Calculated properties

| formula | symmetry | system | method | remark | specific surface energy [J m-2] |
|---|---|---|---|---|---|
| c-boron nitride(110) | - | 9.0-Å-thick slab | SevenNet-0 (machine-learned potential) | - | 2.63 |
| ordered Ga$_{0.5}$Al$_{0.5}$P(11$\bar{2}$0) | P3m1 | 5.8-Å-thick slab | CHGNet 0.3.0 (machine-learned potential) | - | 0.49 |
| ordered Ga$_{0.5}$Al$_{1.5}$S$_3$(010) | Cm | 5.4-Å-thick slab | vdW-DF | doubtful: it includes the strain energy of another functional's geometry | 0.36 |
| cadmium zinc selenide CdZn$_2$Se$_3$ | P3m1 | (11$\bar{2}$0) facet, 8.1-Å-thick slab | LDA | - | 0.44 |
| B1 yttrium monoselenide(001) | - | 14.2-Å-thick slab | PBEsol | - | 0.50 |
| MoPt2-type VNi$_2$(001) | - | 11.3-Å-thick slab | optB86b-vdW | doubtful: it includes the strain energy of another functional's geometry | 3.04 |
| titanium niobium silicide TiNbSi$_2$ | Immm | (010) facet, 4.5-Å-thick slab | PBEsol | - | 1.38 |
| rutile SnO2 | P42/mnm | (100) surface, 4.8 Å film | rigid-ion Morse (force field) | - | 2.17 |
| NbMoCN | P3m1 | (11-20) surface, 4.4 Å film | SevenNet-0 (machine-learned potential) | - | 1.86 |
| Mn | Fm-3m | (111) surface, 18.2 Å film | PBEsol | doubtful: it includes the strain energy of another functional's geometry | 2.93 |
| GaAl3PSb3 | Cm | (010) surface, 6.3 Å film | PET-MAD-S 1.6 (machine-learned potential) | - | 0.67 |
| TaSiC2 | R3m | (11-20) surface, 6.4 Å film | PBEsol | - | 2.06 |